crystal  case  method  remark  ²H quadrupole coupling constant C_Q [MHz]  asymmetry ηQ of the quadrupole coupling tensor
InGaZnO4 with an amorphous structure  H atom (of a hydroxyl; nearest O at 0.972 and 2.10 Å; its O has Zn at 1.95 Å (which has 4 O), Zn at 2.17 Å (4 O), In at 2.27 Å (6 O)) at interstitial H (charge -1; as a hydroxyl; nearest metals Zn at 2.3 Å, In at 2.4 Å, Zn at 2.4 Å, Zn at 2.5 Å and Zn at 2.8 Å)  HSE06 on r²SCAN geometries  such values missed their lab check, which had only other elements; a learned potential made the glass; it may ionize in a larger cell; metals trap two of the electrons, and in HSE06 such forms are almost never as stable as charge +1; includes a lasting rearrangement of the glass  0.280  0.03